Calculated properties

PbCdS$_{2}$ (space group R$\bar{3}$m) by DFT-PBEsol -> calculated smallest valence-to-conduction band separation at the same k-point 1.05 eV
CaIrH$_{3}$ (space group Pm$\bar{3}$m) by phonons alone in r2SCAN, at 300 K -> electron mean free path λ at 300 K (r2SCAN) 52.1 nm
NbBeGa$_{2}$ (space group I4/mmm) by DFT (r2SCAN) -> ω$_{ln}$ 18.2 meV, twice the first moment of the Eliashberg function α²F(ω) in r2SCAN 182 meV²
Cs2ScInF6 (space group Fm-3m) by r2SCAN+rVV10 -> mean atomic volume 19.7 A^3/atom